Si diffusion along the Σ7 (21-30)[0001] symmetric tilt grain boundary in hcp Ru
functional: GGA-PBEsol
remark: the same calculation in r2SCAN missed its lab check
energy of the segregated solute minus that at its most stable site in bulk Ru: -1.42 eV